With r2SCAN, we obtain for Ti3CoIr2GaAl2 (space group Amm2) a nearest neighbours (Co–Al) of 2.43 Å, a nearest neighbours (Co–Ga) of 2.44 Å, a nearest neighbours (Ir–Al) of 2.62 Å and a nearest neighbours (Ti–Ir) of 2.66 Å.